DFT results

[PBEsol on HSE06 geometries] HfZrO4 [Pc], complex of substitutional F on the O site and substitutional Ti on the Hf site, polar orthorhombic phase, Hf and Zr in alternate (001) planes, charge +2, spin 1/2, on the O site with 1 Hf and 2 Zr at a mean 2.11 Å, about C1 symmetry, nucleus: Zr with 7 O at 2.02 to 2.36 Å, 2.36 Å from the atom with the most spin (remark: not checked against measurements): quadrupolar coupling constant of ⁹¹Zr = -43.2 MHz
[DD-PBE0 on HSE06 geometries] m-ZrO2, complex of substitutional N on the O site and substitutional N on the O site, charge -1, spin 1/2, on the O site with 4 Zr at a mean 2.21 Å and the O site with 4 Zr at a mean 2.21 Å, about Ci symmetry, nucleus: Zr with 6 O at 2.05 to 2.30 Å and 1 N at 2.18 Å, 2.18 Å from the atom with the most spin, mean of 2 alike (remark: this charge is never the stable one): quadrupolar coupling constant of ⁹¹Zr = -22.2 MHz, spin density integrated over the atom's Voronoi cell = 0.009 electrons